| Compound | Symmetry | Theory | Compression modulus [GPa] |
|---|---|---|---|
| W16Sr7LiO48 | P1 | r2SCAN+U | 83 |